Calculated properties

In-Zn-O in the amorphous phase (In:Zn at. ratio 2:1), O atom (bonded to 4 In; 3.59 Å from the defect) at interstitial H (charge -1; as H on metal; nearest metals Zn at 1.7 Å, In at 2.1 Å, In at 2.2 Å, In at 3.0 Å and In at 3.0 Å) / r2SCAN (remark: such values missed their lab check; a learned potential made the glass; usually not the lowest form at this charge) / oxygen-17 quadrupolar coupling C_Q -2.81 MHz / asymmetry parameter of the nuclear quadrupole interaction 0.45
α-cristobalite SiO2(101) with 4.9 single silanols per nm², band of the Si-O stretch of OH bonded to Si (mixed with the bend of OH bonded to Si; motion of the slab's own bonds; the lower in wavenumber of 2 such; one mode per cell) at the reacting site after the step O-SiMe3* + SiH2Cl2 → O-SiH2Cl* + SiMe3Cl (earlier: SiMe3(NMe2) binds at O-H and loses NMe2 as HNMe2), 1.6 nm² cell / rev-vdW-DF2 (remark: not checked against measurements; the product may have lower forms) / infrared intensity I_⊥ (per cell, field perpendicular to the surface plane) 80 km/mol
wurtzite AlN (space group P63mc), Li on Al's site next to interstitial H, charge 0, spin 1/2, about Cs symmetry, nucleus: H with 1 N at 1.01 Å and 1 Li at 1.83 Å, part of the defect, 2.77 Å from the atom with the most spin / PBEsol on HSE06 geometries / isotropic component of the ¹H hyperfine tensor 0.07 MHz / ¹H anisotropic hyperfine constant b (A∥ = a + 2b) 2.33 MHz / atomic spin population (Voronoi partitioning) 0.004 electrons
SiC (space group P63mc), Si on C's site at the Si core of the Frank partial of vacancy type, 4H polytype, Burgers vector 1/4[0001], line along ⟨11-20⟩, fault plane (0001), lowest core structure found, one defect per 12.3 Å of line / r2SCAN (remark: this method missed its lab check in Si; the clean core has a lower form, which was corrected for; the core shifts or is rebuilt, so it depends on the defects' spacing) / segregation energy to the dislocation for charge state 0, sign chosen so that positive means attraction 4.07 eV
monoclinic (P21/c) ZrO2 with Mg on 6.25% of the cation sites and W on 6.25% of the cation sites, stress-free, one quasi-random Zr28Mg2W2O64 cell / r2SCAN+rVV10 (remark: not checked against measurements) / shortest pseudocubic lattice parameter 5.109 Å / intermediate pseudo-cubic cell parameter 5.203 Å / maximum pseudocubic lattice parameter 5.274 Å
F_O defect in a-In-Zn-O (In/Zn = 1/3), at an O site originally bonded to Zn at 1.93 Å, Zn at 1.96 Å, In at 2.17 Å, Zn at 2.19 Å / r2SCAN (remark: a learned potential made the glass; not checked against measurements; one site in one model) / Fermi level, counted upwards from the conduction band minimum, at which the ion takes two electrons and parts into a neutral O vacancy and a distant ion (charge +1) 1.20 eV
diamond cubic silicon, Au(Si)-Na(i) associate, charge +1, spin 1/2, about Cs symmetry, nucleus: Au with 4 Si at 2.42 to 2.49 Å and 1 Na at 2.68 Å, part of the defect, 2.42 Å from the atom with the most spin / PBEsol on HSE06 geometries (remark: transition-metal guests' couplings missed their lab check; the ground state is unsure) / ¹⁹⁷Au isotropic hyperfine coupling constant -12.2 MHz / dipolar part T of the ¹⁹⁷Au hyperfine coupling (A∥ = a_iso + 2T) 13.3 MHz
2H-WSe2 (P63/mmc) substitutionally doped with technetium to 6.7×10²⁰ cm⁻³ (4.17% of the tungsten sites), bulk layered crystal, periodic array of neutral dopants, at the undoped r2SCAN+rVV10 lattice, site symmetry mm2, no spin-orbit coupling / TASK on r2SCAN+rVV10 geometries (remark: not checked against measurements; another form is close in energy, and other methods may prefer it) / conduction valley energy at k = K + 0.25(H − K) relative to the CBM in the undoped host 0.097 eV / energy depth of the K valence valley under the valence band edge, undoped host 0.222 eV / change on doping in the depth of the valence valley at K below the valence band edge -0.012 eV
transfer of the cyclopentadienyl ring from adsorbed CpAl(N(CH3)2)2 to the Al/Ru-terminated RuAl(110) surface to leave adsorbed Al(N(CH3)2)2 / harmonic transition-state theory on r2SCAN+rVV10//rev-vdW-DF2 (remark: the same calculation in rev-vdW-DF2 missed its lab check on barriers; an adsorbate's ring lies on the surface, and has nearly left its metal; the slab's lower magnetic state isn't used) / log10 of the forward rate constant in s⁻¹ at 200 °C 6.8 / log10 of the forward rate constant in s⁻¹ at 300 °C 8.1 / log10 of the forward rate constant in s⁻¹ at 400 °C 9.1
m-zirconia, Ga(Zr)-Si(Zr) associate, charge -1, atom: Si with 4 O at 1.65 to 1.68 Å, part of the defect / r2SCAN ΔSCF (remark: such values missed their lab check; the frozen core may make Si's shifts 10 to 20% too large) / Si 2p core-level binding energy shift relative to substitutional Si on the Zr site in charge state 0 -0.57 eV / initial-state term of ΔE_B(Si 2p) (reference: Si on the Zr site, defect charge 0) -0.63 eV / final-state screening term in ΔE_B(Si 2p) relative to Si_Zr(q = 0) 0.06 eV
aluminum antimonide (AlSb) (space group F-43m, No. 216), Al knock-on, bonded to 4 Sb, 144-atom cell at 0 K, kicked along [0.34 0.92 -1], 49° from pointing at a bonded neighbour, on a line that passes 1.1 Å from the Al atom 4.2 Å ahead / r2SCAN molecular dynamics / maximum excursion d_max of the primary knock-on atom (PKA) following a recoil of 6.91 eV 3.76 Å / maximum excursion d_max of the primary knock-on atom (PKA) following a recoil of 7.57 eV 5.47 Å / maximum excursion d_max of the primary knock-on atom (PKA) following a recoil of 8.29 eV 5.71 Å
C3≡Si• dangling bond near the SiO2/4H-SiC(11-20) interface, 0.8 Å into the 4H-SiC from interface 2, total charge -1, reaction: Si-H → H in one of that atom's back bonds / HSE06 + transition-state theory with a kT/h prefactor (remark: one path at one site in one model; this method missed its lab check) / decadic logarithm of the ZPVE-corrected rate constant of the reverse reaction in s⁻¹ at 125 °C 10.9 / decadic logarithm of the ZPVE-corrected rate constant of the reverse reaction in s⁻¹ at 400 °C 12.0
oxidation of the Si-Si bond in the silicon cluster model Si(SiH3)(OH)2-SiH3 by Cl2 in aqueous solution, 3 further explicit waters, etchant at 1 mol/L, one-step oxidation / ωB97M-V/C-PCM//B3LYP-D4 (remark: this method missed its lab check) / relative Gibbs energy of the pre-reactive complex (25 °C, separated reactants as zero) 16.0 kJ mol⁻¹ / TS free energy vs. isolated reactants (2 new Si-Cl bonds, Si-Si and Cl-Cl cleaved) at 25 °C 72.0 kJ mol⁻¹ / relative Gibbs energy of the post-reaction complex (25 °C, separated reactants as zero) -408.9 kJ mol⁻¹
gas-phase dissociation VCl3(OSiMe3)⁻ → VCl2(OSiMe3) + Cl⁻ / ωB97M-V//ωB97X-D3(BJ) (remark: not checked against measurements) / dissociation energy D_0 3.03 eV
short-circuited Rh/o-Hf0.5Zr0.5O2/Rh heterostructure (polar Pca2_1 phase, all layers (111)-oriented), 6 cation planes thick, ordered alloy, fcc Rh strained to fit the film, abrupt single-domain model, polarization counted from cubic fluorite, with 1/2 O removed for each outermost cation at its top interface, at the bottom electrode / LDA on r2SCAN+rVV10 geometries (remark: the same calculation in r2SCAN+rVV10 missed its lab check; includes any change in the interface's bonding) / switching-induced shift of the electron injection barrier (P away from minus toward the electrode) -0.12 eV
Ga-Zn-O in the amorphous phase (Ga:Zn at. ratio 1:2), O atom (neighbours Ga at 1.85 Å (which has 5 O), Zn at 1.89 Å (4 O), Ga at 1.90 Å (5 O); 3.61 Å from the defect) at interstitial H (charge -1; as H on metal; nearest metals Zn at 1.7 Å, Ga at 1.7 Å, Zn at 2.7 Å, Zn at 3.0 Å and Zn at 3.1 Å) / LAK ΔSCF on r2SCAN geometries (remark: not checked against measurements; a learned potential made the glass; usually not the lowest form at this charge; without the cell's charged background, about 0.2 eV higher per unit of positive charge) / oxygen 1s core-level binding energy minus its mean value in the film without defects -0.24 eV
a-InGaZnO (In:Ga:Zn = 3:2:1), O atom (bonded to 1 In, 1 Ga and 1 Zn at 1.83 to 2.11 Å), defect-free, quenched sample 8 / HSE06 on r2SCAN geometries (remark: such values missed their lab check; a learned potential made the glass; the sign means little, as η is near 1) / oxygen-17 quadrupolar coupling C_Q 4.61 MHz
amorphous In-Ga oxide (In:Ga = 3:1), O atom (bonded to 4 In; 2.97 Å from the defect) at interstitial H (charge +1; as a hydroxyl; nearest metals Ga at 2.2 Å, In at 2.6 Å, In at 2.6 Å, In at 2.7 Å and In at 2.7 Å) / r2SCAN (remark: such values missed their lab check; a learned potential made the glass) / oxygen-17 quadrupolar coupling C_Q 2.16 MHz / asymmetry parameter of the nuclear quadrupole interaction 0.64
a-InGaZnO (In:Ga:Zn = 5:1:6), In atom (neighbours O at 2.14, 2.18, 2.19 and 2.21 Å; H at 1.88 Å; nearest metal In at 3.10 Å; 1.88 Å from the defect) at an O vacancy with one H 3.5 Å away (charge 0; as H on metal; the missing O was bonded to 3 In; the metals nearest to the vacant site are In at 2.0 Å, In at 2.3 Å, In at 2.5 Å, In at 2.8 Å and Zn at 3.4 Å) / HSE06 on r2SCAN geometries (remark: a learned potential made the glass; it may ionize in a larger cell; this form is never the stable one in HSE06) / N_s↑ − N_s↓ in the atom's PAW sphere 0.006 electrons / spin-up minus spin-down p occupancy of the atom's PAW sphere 0.006 electrons / local d spin magnetization in the PAW sphere 0.003 electrons
wurtzite gallium nitride, Cd(Ga)-Mn(Ga) associate, charge +1, spin 1, about Cs symmetry, nucleus: Cd with 4 N at 2.15 to 2.28 Å, part of the defect, 3.24 Å from the atom with the most spin / PBEsol on HSE06 geometries / atomic spin population (Voronoi partitioning) 0.008 electrons
Os2Al3 (space group I4/mmm, No. 139) / r2SCAN (remark: not checked against measurements) / ballistic conductance per cross-sectional area of the bulk crystal for [1-10] transport at 300 K 0.558 ×10¹⁵ S/m²
reactant-side complex (gas-phase ligand exchange, TaH2(CH3O)3 + AlH3 → TaH3(CH3O)2 + AlH2(CH3O)), singlet / ωB97M-V//ωB97X-D3(BJ) (remark: not checked against measurements) / relative enthalpy ΔH at 298 K (isolated reactants taken as zero) -144.2 kJ mol⁻¹
amorphous-phase Hf2Si2O5N2, one N2 molecule, at one cell's bottleneck, in a ring of 2 Hf, 4 Si, 2 N and 4 O atoms, centred 1.79 Å from the nearest atom of the undisturbed glass, closest contact N to O 2.28 Å / r2SCAN+rVV10 (remark: not checked against measurements; a learned potential made the glass; for the intact gas, which may also react with the glass) / permeation barrier (highest point on the lowest-barrier path through the glass, relative to the free gas) 2.65 eV / E_a for diffusion (highest transition state on the easiest route through the glass vs. the most stable site) 2.64 eV / zero-point energy (ZPE) correction to the energy barrier for permeation 0.07 eV
InMe3 adsorbed on fluorinated α-Al2O3(0001), with 5.1 terminal F and 5.1 bridging F per nm², coverage 0.73 per nm², intact / r2SCAN+rVV10 (remark: partly dissociated, with a bond stretched by over 18%; at best metastable, as a reacted form is lower in r2SCAN+rVV10; a bond of the surface opens) / q_ads (Bader, net) 0.14 e / change in vacuum level on adsorption -2.03 eV